YNbF6 (P312) by r²SCAN -> energy of formation -3.70 eV per atom
Li2AgAs (#63) by r²SCAN+rVV10 -> energy of formation -0.50 eV per atom
Ti4Mn2AlC5 (#194) by r²SCAN -> energy of formation -0.72 eV per atom
MoBeB (P63/mmc) by r²SCAN -> energy of formation -0.41 eV per atom
Pt2SiS4 (R-3m) by r²SCAN+rVV10 -> energy of formation -0.45 eV per atom
Y2Si3 (#44) by r²SCAN -> energy of formation -0.68 eV per atom
Pb5O4 (#57) by r²SCAN+rVV10 -> energy of formation -1.11 eV per atom
MgReN3 (#67) by r²SCAN -> energy of formation -0.36 eV per atom
ZnGaSi2P4 (R-3m) by r²SCAN+rVV10 -> energy of formation 0.00 eV per atom
Co3Pt2O7 (#143) by r²SCAN -> energy of formation -0.98 eV per atom
Ga5C4 (#2) by r²SCAN -> energy of formation 0.04 eV per atom
MnVBO4 (#62) by r²SCAN+U -> energy of formation -2.46 eV per atom
Bi2Cu2O5 (#166) by r²SCAN+rVV10 -> energy of formation -0.85 eV per atom
Cu5NiAl6Se12 (#25) by r²SCAN -> energy of formation -0.72 eV per atom
Hf5Ti2B2 (#59) by r²SCAN -> energy of formation -0.37 eV per atom
AlV2O4 (#109) by r²SCAN+U -> energy of formation -2.77 eV per atom